Calculated properties

Calculations on Cd₃Zn₂SeTe₄ [I4̄m2] with PBEsol (remark: without LO-TO splitting) yield a maximum zone-center phonon frequency (no LO-TO splitting) of 191 cm-1.
With r²SCAN, we obtain for sodium incorporated on the iron sublattice in L12 Fe₃Pt (1 in every 24 substituted) (remark: doubtful: the cells may differ in a second way, such as a distortion that only some of them made, so their differences needn't come from the stated change) a mean density of states in a window of roughly ±0.4 eV centred on EF of 0.735 states/eV per atom, a spin polarization near EF of -71.54 %, a total magnetization of the cell of 71.33 μB and a highest spin moment of any atom of 3.239 μB.
With PET-OMat-S (machine-learned potential), we obtain for barium incorporated on the lanthanum sublattice in LaScGeO₅ [C2/c] (1 in every 4 substituted) a substitution energy E_sub of 3.4 eV.
With SevenNet-l3i5 (machine-learned potential), we obtain for a neutral antimony-on-manganese antisite in Mn₂Ni₉Sb [P4/mmm] (48-atom cell, μi = μi(pure element)) an E_f of -0.2 eV.
Calculations on tin incorporated on the indium sublattice (site 1 of 2) in In₃Te₄ [R3̄m] (1 in every 12 substituted) with r²SCAN (remark: doubtful: it includes the strain energy of another functional's geometry) yield a substitution energy E_sub of 0.4 eV.
With rMS-RPBEl, we obtain for germanium incorporated on the antimony sublattice in TiPd₂Sb [P4/mmm] (1 in every 8 substituted) a mean density of states in a window of roughly ±0.4 eV centred on EF of 0.678 states/eV per atom.
Calculations on Ti2Ga [Cmcm] with HSE06 yield a mean density of states in a window of roughly ±0.4 eV centred on EF of 0.569 states/eV per atom.
With HSE06, we obtain for a neutral Al vacancy in Nb2Mo4IrAl [Pm] (32-atom cell, from the pure elements) (remark: doubtful: it includes the strain energy of another functional's geometry) an E_f of 4.2 eV.
With HSE06, we obtain for germanium incorporated on the antimony sublattice in ZrPd₂Sb [P6₃/mmc] (1 in every 8 substituted) a substitution energy E_sub of 0.2 eV.
Calculations on Ba₂MgAu [P4/mmm] with r2SCAN+SOC (remark: doubtful) yield a mean carrier speed at the Fermi energy of 3.696 10⁵ m/s.
With SG4, we obtain for Mg₂AuGaSe₄ [I4̄2m] an electron effective mass of 0.10 m_0.
Calculations on the (100) surface plane of ScAgAs₂ [P4/nmm] (t_film = 9.6 Å) with HSE06 yield an electron work function of 4.6 eV.
Calculations on Mg substituting for Zn in NbIrZn [P-62m] (1 in 9) with r²SCAN yield an a-axis lattice constant of 7.425 Å, a cell length c of 2.892 Å, an average of the 12 shortest interatomic distances from the doping site of 2.843 Å and a change in cell volume per atom of 0.749 %.
Calculations on the (010) surface plane of CsRbIn₂O₂ [Cm] (t_film = 3.6 Å) with TASK (remark: doubtful: the cells may differ in a second way, such as a distortion that only some of them made, so their differences needn't come from the stated change) yield a VBM depth below vacuum of 3.1 eV.
With LDA, we obtain for CaIr₂Sn₂ [P4/nmm] (remark: doubtful: it includes the strain energy of another functional's geometry) a formation enthalpy of -0.5 eV/atom.
With PBEsol, we obtain for vanadium incorporated on the zinc sublattice in rock-salt zinc oxide [Fm3̄m] (3.7% V substitution) (remark: doubtful: the moment doesn't fit the electron count, so bands are partly filled on this k-mesh) a total magnetization of the cell of 2.333 μB and a highest spin moment of any atom of 1.895 μB.
With r²SCAN, we obtain for the (100) surface of BaPd2Al [Pmmn] (8.6 Å film) a surface energy per unit area of 0.9 J/m2.
With r2SCAN+D3(BJ), we obtain for a sheet of TaMo2S3Se3 [Cm] (2 layers) a mean density of states in a window of roughly ±0.2 eV centred on EF of 0.338 states/eV per atom.
With PBEsol+D3(BJ), we obtain for a neutral vacant copper site in SrCu₂Se₂ [P3̄m1] (45-atom cell, μi = μi(pure element)) (remark: doubtful: it includes the strain energy of another functional's geometry) an E_f of 0.1 eV.
Calculations on lithium incorporated on the gallium sublattice (site 1 of 2) in MgGa₃ [I4/mmm] (6.67% Li substitution) with r²SCAN yield an a-axis lattice constant of 4.113 Å, a cell length c of 8.376 Å, an average of the 12 shortest interatomic distances from the doping site of 2.912 Å and a change in cell volume per atom of -0.666 %.
With HSE06@PBE, we obtain for lanthanum yttrium oxide [P3m1] a calculated width of the largest electronic gap close to EF of 5.808 eV and a calculated HOMO-LUMO gap of 5.808 eV.
With PBEsol, we obtain for Zr₄Cu₆AlGa [Fmm2] a cell volume per atom of 15 A^3/atom.
Calculations on Cd₂In₂O₅ [R3m] with PBEsol yield a calculated HOMO-LUMO gap of 0.125 eV.
Calculations on the (010) surface plane of In₂F₃ [C2/m] (t_film = 8.6 Å) with AM05 yield a CBM depth below vacuum of 3.8 eV.